DFT results

At the r2SCAN+rVV10 level, Sc-doped layered hexagonal GaN (16.7% of cation sites, layers held flat) (epitaxial constraint: wurtzite-phase (0001), biaxial strain -2%, single quasirandom configuration, Ga40Sc8N48) shows an ECN(Ga) of 3.1, an average first-shell bond length of Ga of 1.822 Å, an ECN(Sc) of 3.9, an average first-shell bond length of Sc of 2.023 Å, an ECN(N) of 3.0 and an average first-shell bond length of N of 1.843 Å.
According to r2SCAN+rVV10, wurtzite GaN alloyed with Gd at 16.7% of the cation sites ((0001) epitaxial film, +1% biaxial strain, alloy modeled by one Ga40Gd8N48 SQS) has an ECN(Ga) of 4.0, an average first-shell bond length of Ga of 1.968 Å, an ECN(Gd) of 4.0, an average first-shell bond length of Gd of 2.255 Å, an ECN(N) of 3.7 and an average first-shell bond length of N of 1.987 Å.
At the r2SCAN+rVV10 level, zinc blende GaN with Ge on 12.5% of the cation sites and compensating vacancies on 4.17% of the cation sites (stress-free, one quasi-random Ga40Ge6N48 cell) shows an ECN(Ga) of 3.9, an average first-shell bond length of Ga of 1.940 Å, an ECN(Ge) of 3.9, an average first-shell bond length of Ge of 1.867 Å, an ECN(N) of 3.8 and an average first-shell bond length of N of 1.929 Å.
According to r2SCAN+rVV10, rock salt GaN with O on 6.25% of the anion sites and compensating vacancies on 2.08% of the cation sites (stress-free, Ga47N45O3 cell) has an ECN(Ga) of 5.9, an average first-shell bond length of Ga of 2.098 Å, an ECN(N) of 5.8, an average first-shell bond length of N of 2.095 Å, an ECN(O) of 5.5 and an average first-shell bond length of O of 2.145 Å.
According to r2SCAN+rVV10, wurtzite GaN with Y on 8.33% of the cation sites ((0001) film at -3% biaxial strain, one quasi-random Ga44Y4N48 cell) has an ECN(Ga) of 4.0, an average first-shell bond length of Ga of 1.926 Å, an ECN(Y) of 4.0, an average first-shell bond length of Y of 2.170 Å, an ECN(N) of 3.9 and an average first-shell bond length of N of 1.934 Å.
According to r2SCAN+rVV10, layered hexagonal phase of GaN containing magnesium at 8.33% and zirconium at 8.33% of the cation sites, constrained to stay flat (σ = 0, single SQS configuration, Ga40Mg4Zr4N48) has an ECN(Ga) of 3.7, an average first-shell bond length of Ga of 1.957 Å, an ECN(Mg) of 4.3, an average first-shell bond length of Mg of 2.095 Å, an ECN(Zr) of 4.4 and an average first-shell bond length of Zr of 2.091 Å.
At the r2SCAN+rVV10 level, wurtzite GaN with 4.17% Li and 4.17% Nb on the cation sublattice (σ = 0, single SQS configuration, Ga44Li2Nb2N48) shows an ECN(Ga) of 3.9, an average first-shell bond length of Ga of 1.943 Å, an ECN(Li) of 3.9, an average first-shell bond length of Li of 2.036 Å, an ECN(Nb) of 4.0 and an average first-shell bond length of Nb of 1.948 Å.
According to r2SCAN+rVV10, zinc blende GaN with Ca on 12.5% of the cation sites and Ti on 12.5% of the cation sites (stress-free, one quasi-random Ga36Ca6Ti6N48 cell) has an ECN(Ga) of 3.9, an average first-shell bond length of Ga of 1.957 Å, an ECN(Ti) of 3.9, an average first-shell bond length of Ti of 1.922 Å, an ECN(Ca) of 4.0 and an average first-shell bond length of Ca of 2.255 Å.
At the r2SCAN+rVV10 level, tetragonal (P42/nmc) Hf0.5Zr0.5O2 with Ga on 6.25% of the cation sites and Ta on 6.25% of the cation sites (stress-free, one quasi-random Hf14Zr14Ga2Ta2O64 cell) shows an ECN(Ga) of 4.0, an average first-shell bond length of Ga of 1.877 Å, an ECN(Hf) of 6.3, an average first-shell bond length of Hf of 2.122 Å, an ECN(Zr) of 6.3 and an average first-shell bond length of Zr of 2.133 Å.
At the r2SCAN+rVV10 level, wurtzite GaN alloyed with B at 20.8% of the cation sites (σ = 0, single SQS configuration, Ga38B10N48) shows an ECN(Ga) of 4.0, an average first-shell bond length of Ga of 1.933 Å, an ECN(B) of 3.7, an average first-shell bond length of B of 1.606 Å, an ECN(N) of 3.2 and an average first-shell bond length of N of 1.793 Å.
At the r2SCAN+rVV10 level, P21/c-phase Hf0.5Zr0.5O2 with 6.25% of cation sites Gd, 6.25% of cation sites Ga and 3.12% of O sites vacant to compensate charge (σ = 0, single SQS configuration, Hf14Zr14Gd2Ga2O62) shows an ECN(Ga) of 4.7, an average first-shell bond length of Ga of 1.965 Å, an ECN(O) of 3.3 and an average first-shell bond length of O of 2.124 Å.
According to r2SCAN+rVV10, layered hexagonal (held flat) GaN with B on 16.7% of the cation sites (clamped to the wurtzite phase's (0001) plane at +1% biaxial strain, one quasi-random Ga40B8N48 cell) has an ECN(Ga) of 3.3, an average first-shell bond length of Ga of 1.885 Å, an ECN(B) of 2.9, an average first-shell bond length of B of 1.496 Å, an ECN(N) of 2.5 and an average first-shell bond length of N of 1.725 Å.
According to r2SCAN+rVV10, rock salt GaN with Lu on 25% of the cation sites (stress-free, one quasi-random Ga36Lu12N48 cell) has an ECN(Ga) of 5.6, an average first-shell bond length of Ga of 2.131 Å, an ECN(Lu) of 5.9, an average first-shell bond length of Lu of 2.272 Å, an ECN(N) of 5.6 and an average first-shell bond length of N of 2.160 Å.
According to r2SCAN+rVV10, wurtzite GaN with Zn on 8.33% of the cation sites and Ti on 8.33% of the cation sites (stress-free, one quasi-random Ga40Zn4Ti4N48 cell) has an ECN(Ga) of 4.0, an average first-shell bond length of Ga of 1.944 Å, an ECN(Zn) of 4.0, an average first-shell bond length of Zn of 2.022 Å, an ECN(Ti) of 4.0 and an average first-shell bond length of Ti of 1.927 Å.
At the r2SCAN+rVV10 level, magnesium and silicon co-doped zinc blende GaN, 16.7 at.% Mg and 16.7 at.% Si on the cation sublattice (σ = 0, single SQS configuration, Ga32Mg8Si8N48) shows an ECN(Ga) of 3.9, an average first-shell bond length of Ga of 1.940 Å, an ECN(Si) of 3.9, an average first-shell bond length of Si of 1.772 Å, an ECN(Mg) of 3.9 and an average first-shell bond length of Mg of 2.028 Å.
According to r2SCAN+rVV10, wurtzite GaN alloyed with Y at 16.7% of the cation sites ((0001) epitaxial film, +2% biaxial strain, alloy modeled by one Ga40Y8N48 SQS) has an ECN(Ga) of 4.0, an average first-shell bond length of Ga of 1.976 Å, an ECN(Y) of 4.1, an average first-shell bond length of Y of 2.237 Å, an ECN(N) of 3.7 and an average first-shell bond length of N of 1.996 Å.
According to r2SCAN+rVV10, rock salt GaN with Yb on 25% of the cation sites (stress-free, one quasi-random Ga36Yb12N48 cell) has an ECN(Ga) of 5.1, an average first-shell bond length of Ga of 2.098 Å, an ECN(Yb) of 5.8, an average first-shell bond length of Yb of 2.299 Å, an ECN(N) of 5.1 and an average first-shell bond length of N of 2.136 Å.
According to r2SCAN+rVV10, layered hexagonal (held flat) Al0.67Sc0.33N with Ga on 50% of the cation sites (stress-free, one quasi-random Ga24Sc16Al8N48 cell) has an ECN(Ga) of 4.2, an average first-shell bond length of Ga of 2.003 Å, an ECN(Al) of 4.2, an average first-shell bond length of Al of 1.970 Å, an ECN(Sc) of 4.7 and an average first-shell bond length of Sc of 2.121 Å.
At the r2SCAN+rVV10 level, wurtzite GaN with 8.33% Mg and 8.33% Hf on the cation sublattice ((0001) epitaxial film, -2% biaxial strain, alloy modeled by one Ga40Mg4Hf4N48 SQS) shows an ECN(Ga) of 4.0, an average first-shell bond length of Ga of 1.932 Å, an ECN(Mg) of 4.0, an average first-shell bond length of Mg of 2.031 Å, an ECN(Hf) of 4.0 and an average first-shell bond length of Hf of 2.025 Å.
According to r2SCAN+rVV10, zinc blende GaN with Sc on 45.8% of the cation sites (stress-free, one quasi-random Ga26Sc22N48 cell) has an ECN(Ga) of 4.0, an average first-shell bond length of Ga of 1.969 Å, an ECN(Sc) of 4.0, an average first-shell bond length of Sc of 2.080 Å, an ECN(N) of 3.9 and an average first-shell bond length of N of 2.012 Å.
According to r2SCAN+rVV10, layered hexagonal (held flat) Ga0.75Sc0.25N with Lu on 8.33% of the cation sites (stress-free, one quasi-random Ga32Sc12Lu4N48 cell) has an ECN(Ga) of 3.9, an average first-shell bond length of Ga of 1.996 Å, an ECN(Lu) of 4.7, an average first-shell bond length of Lu of 2.193 Å, an ECN(Sc) of 4.6 and an average first-shell bond length of Sc of 2.127 Å.
According to r2SCAN+rVV10, (Mg, Ti)-codoped GaN in the rocksalt structure (25% and 25% of cation sites, respectively) (σ = 0, single SQS configuration, Ga24Mg12Ti12N48) has an ECN(Ga) of 5.9, an average first-shell bond length of Ga of 2.109 Å, an ECN(Ti) of 5.7, an average first-shell bond length of Ti of 2.069 Å, an ECN(Mg) of 6.0 and an average first-shell bond length of Mg of 2.176 Å.
According to r2SCAN+rVV10, wurtzite Ga0.75Sc0.25N alloyed with Al at 25% of the cation sites (σ = 0, single SQS configuration, Ga24Sc12Al12N48) has an ECN(Ga) of 4.0, an average first-shell bond length of Ga of 1.954 Å, an ECN(Al) of 4.0, an average first-shell bond length of Al of 1.904 Å, an ECN(Sc) of 4.0 and an average first-shell bond length of Sc of 2.075 Å.
At the r2SCAN+rVV10 level, layered hexagonal phase of GaN containing calcium at 25% and zirconium at 25% of the cation sites, constrained to stay flat (σ = 0, single SQS configuration, Ga24Ca12Zr12N48) shows an ECN(Ga) of 3.7, an average first-shell bond length of Ga of 1.994 Å, an ECN(Ca) of 4.7, an average first-shell bond length of Ca of 2.332 Å, an ECN(Zr) of 4.4 and an average first-shell bond length of Zr of 2.123 Å.
At the r2SCAN+rVV10 level, Sc-doped layered hexagonal GaN (33.3% of cation sites, layers held flat) (epitaxial constraint: wurtzite-phase (0001), biaxial strain +2%, single quasirandom configuration, Ga32Sc16N48) shows an ECN(Ga) of 3.4, an average first-shell bond length of Ga of 1.924 Å, an ECN(Sc) of 4.3, an average first-shell bond length of Sc of 2.085 Å, an ECN(N) of 3.6 and an average first-shell bond length of N of 1.971 Å.
According to r2SCAN+rVV10, wurtzite GaN with Zn on 16.7% of the cation sites and Zr on 16.7% of the cation sites (stress-free, one quasi-random Ga32Zn8Zr8N48 cell) has an ECN(Ga) of 3.9, an average first-shell bond length of Ga of 1.952 Å, an ECN(Zn) of 3.9, an average first-shell bond length of Zn of 2.034 Å, an ECN(Zr) of 4.0 and an average first-shell bond length of Zr of 2.065 Å.
At the r2SCAN+rVV10 level, La-doped layered hexagonal GaN (33.3% of cation sites, layers held flat) (epitaxial constraint: wurtzite-phase (0001), biaxial strain +1%, single quasirandom configuration, Ga32La16N48) shows an ECN(Ga) of 3.3, an average first-shell bond length of Ga of 1.920 Å, an ECN(La) of 4.0, an average first-shell bond length of La of 2.393 Å, an ECN(N) of 2.5 and an average first-shell bond length of N of 1.937 Å.
At the r2SCAN+rVV10 level, rock-salt GaN with 12.5% of the cations replaced by Zn and 4.17% of the N atoms removed for charge neutrality (σ = 0, single SQS configuration, Ga42Zn6N46) shows an ECN(Ga) of 5.5, an average first-shell bond length of Ga of 2.082 Å, an ECN(Zn) of 5.6, an average first-shell bond length of Zn of 2.188 Å, an ECN(N) of 5.6 and an average first-shell bond length of N of 2.090 Å.
At the r2SCAN+rVV10 level, wurtzite GaN with 16.7% Zn and 16.7% Ti on the cation sublattice ((0001) epitaxial film, 0% biaxial strain, alloy modeled by one Ga32Zn8Ti8N48 SQS) shows an ECN(Ga) of 3.9, an average first-shell bond length of Ga of 1.944 Å, an ECN(Zn) of 3.9, an average first-shell bond length of Zn of 2.022 Å, an ECN(Ti) of 3.9 and an average first-shell bond length of Ti of 1.925 Å.
At the r2SCAN+rVV10 level, layered hexagonal (held flat) GaN with Ca on 6.25% of the cation sites and compensating vacancies on 2.08% of the N sites (stress-free, one quasi-random Ga45Ca3N47 cell) shows an ECN(Ga) of 3.7, an average first-shell bond length of Ga of 1.962 Å, an ECN(Ca) of 4.2, an average first-shell bond length of Ca of 2.259 Å, an ECN(N) of 3.7 and an average first-shell bond length of N of 1.968 Å.
According to r2SCAN+rVV10, zinc and silicon co-doped zinc blende GaN, 8.33 at.% Zn and 8.33 at.% Si on the cation sublattice (σ = 0, single SQS configuration, Ga40Zn4Si4N48) has an ECN(Ga) of 4.0, an average first-shell bond length of Ga of 1.940 Å, an ECN(Si) of 3.9, an average first-shell bond length of Si of 1.773 Å, an ECN(Zn) of 4.0 and an average first-shell bond length of Zn of 2.009 Å.
According to r2SCAN+rVV10, wurtzite GaN alloyed with Sc at 41.7% of the cation sites ((0001) epitaxial film, +3% biaxial strain, alloy modeled by one Ga28Sc20N48 SQS) has an ECN(Ga) of 4.0, an average first-shell bond length of Ga of 1.983 Å, an ECN(Sc) of 4.0, an average first-shell bond length of Sc of 2.107 Å, an ECN(N) of 3.9 and an average first-shell bond length of N of 2.026 Å.